Computed values

DD-r2SCAN + one-dimensional multiphonon theory with HSE06 coupling gives the point defect Cr_{La} in hexagonal La2O3 (P-3m1) (net spin 4 μB at charge -1 and 5 μB at charge -2, in a metastable form at charge -1) (remark: one charge is never the lowest (negative U); the spin is unsure; from an extrapolated curve; such values missed their lab check badly, and real capture can be far faster) a direct multiphonon electron capture cross-section at 300 K, charge state -1 of 1.2e-15 cm².
DFT-r2SCAN gives wurtzite GaN with Be on 4.17% of the cation sites and Si on 4.17% of the cation sites (stress-free, one quasi-random Ga44Be2Si2N48 cell, lowest unconstrained path found for polarization reversal in 48 formula units) (remark: not checked against measurements) a ΔE_sw (switching barrier) of 111.7 meV per formula unit.
harmonic transition-state theory on r2SCAN+rVV10//rev-vdW-DF2 predicts that the surface reaction CH2CCHCHCHCCH_ads → CHCCHCHCHCCH_ads + H_ads on single-crystal Rh(100) (remark: the same calculation in rev-vdW-DF2 missed its lab check on barriers) has a log10 of the rate constant of the forward reaction in s⁻¹ at 200 °C of 11.3, a log10 of the rate constant of the forward reaction in s⁻¹ at 300 °C of 11.6, a log10 of the rate constant of the forward reaction in s⁻¹ at 400 °C of 11.8, a lg(k_rev/s⁻¹) at 300 °C, site-normalised, unit coverages of 6.5 and a log10 of the reactive sticking coefficient at 300 °C of 0.0.
rev-vdW-DF2 predicts that the reaction Ru(acac)2* → Ru(acac)* + acac* on Al-terminated RuAl(100) precovered with 7.4 Al per nm² (1.61 nm² cell, acac: acetylacetonate) (remark: this method missed its lab check on clean surfaces' barriers; the surface itself rearranges) has a reverse activation energy relative to the separately adsorbed products of 1.20 eV.
LAK on r2SCAN geometries gives a Ga atom (bonded to 5 O; 3.97 Å from the defect) at interstitial H (charge -1; as a hydroxyl; nearest metals Ga at 2.6 Å, In at 2.7 Å, Ga at 2.8 Å, Ga at 2.9 Å and Ga at 3.2 Å) in amorphous oxide of In and Ga in the atomic ratio 1:5 (remark: such values missed their lab check; a learned potential made the glass; metals trap two of the electrons, and in HSE06 such forms are almost never as stable as charge +1; includes a lasting rearrangement of the glass; the sign means little, as η is near 1) a nuclear quadrupole coupling constant C_Q of ⁷¹Ga of -21.8 MHz.
HISS predicts that an O vacancy near the interface of orthorhombic Hf0.5Zr0.5O2(100) on amorphous Al2O3 (0.7 Å into the amorphous Al2O3 from interface 1) (remark: one site in one model; a lower structure may be missing; the same calculation in HSE06 missed its lab check) has a Fermi energy, from the orthorhombic Hf0.5Zr0.5O2 VBM, at which charge states +2 and +1 are equally stable of 5.10 eV.
PBE0-D3(BJ)/SMD//B3LYP-D4 with 12 explicit outer waters predicts that the aqueous ligand substitution [SiO(OH)3]⁻ + C6H6O → [SiO(C6H5O)(OH)2]⁻ + H2O (ligand, in any protonation state: phenolate) (remark: not checked against measurements, and ωB97M-V/SMD's mean absolute error on binding constants is 2.5 log units) has a common logarithm of the reaction equilibrium constant at 25 °C of -1.7.
DFT-r2SCAN predicts that an In atom (neighbours O at 2.08, 2.13, 2.17 and 2.27 Å; H at 2.00 Å; nearest metal Zn at 3.01 Å; 2.0 Å from the defect) at an O vacancy holding one H (charge 0; as H on metal; the missing O was bonded to 2 In and 2 Zn; nearest metals In at 1.7 Å, In at 2.1 Å, Zn at 2.5 Å, Zn at 2.7 Å and Zn at 2.9 Å) in amorphous In-Ga-Zn-O (In:Ga:Zn = 5:1:6) (remark: a learned potential made the glass; it may ionize in a larger cell; this form is never the stable one in HSE06) has a s-like net spin within the atom's PAW radius of 0.013 electrons, a p component of the local spin magnetization in the PAW sphere of 0.019 electrons and a d-orbital spin population in the atom's PAW sphere of 0.009 electrons.
DFT-r2SCAN gives a Zn atom (bonded to 4 O; 3.99 Å from the defect) at an O vacancy (charge +2; the missing O was bonded to 1 In and 2 Ga; nearest metals Ga at 2.1 Å, Ga at 2.2 Å, In at 2.8 Å, In at 3.4 Å and In at 3.5 Å) in amorphous In-Ga-Zn-O (In:Ga:Zn = 3:1:1) (remark: not checked against measurements; a learned potential made the glass; without the cell's charged background, about 0.2 eV higher per unit of positive charge; with the core hole its sign may differ) a Zn 1s BE shift (initial state only) vs. mean Zn BE of the defect-free film of -0.15 eV and a change in the atom's initial-state Zn 1s binding energy on introducing the defect of 0.21 eV.
ωB97M-V//ωB97X-D3(BJ) predicts that the gas-phase dissociation CoCp(NMe3)⁺ → Co(NMe3) + Cp⁺ (remark: not checked against measurements) has a ΔE_diss(0 K) of 6.25 eV.
DFT-r2SCAN gives Sn on Al's site in Ni2Al3 (P-3m1) (the lowest of the inequivalent sites, rich limits set by the pure elements or spontaneous vacancies, ignoring other compounds) (remark: not checked against measurements) a solution energy of Sn under Ni-rich conditions, relative to bulk Sn of -0.38 eV and a solution energy of Sn under Al-rich conditions, relative to bulk Sn of 0.69 eV.
r2SCAN+rVV10 predicts that a slab model of the tetragonal Hf0.5Zr0.5O2 (101) surface (P42/nmc, free-standing, 6 cation layers) (indexed on a 3.6 × 3.6 × 5.2 Å cell, Hf and Zr in alternate planes, bare, doped with 1 Ti for Hf per 45 Å² cell, dopants in the second cation layer) (remark: not checked against measurements) has a mean change on doping in the bond vectors of cation layer 1, counted from the face near the dopants of 0.27 Å, a mean change on doping in the bond vectors of cation layer 2, counted from the face near the dopants of 0.18 Å, a mean change on doping in the bond vectors of cation layer 3, counted from the face near the dopants of 0.09 Å, a mean change on doping in the bond vectors of cation layer 4, counted from the face near the dopants of 0.03 Å, a mean change on doping in the bond vectors of cation layer 5, counted from the face near the dopants of 0.01 Å and a mean change on doping in the bond vectors of cation layer 6, counted from the face near the dopants of 0.01 Å.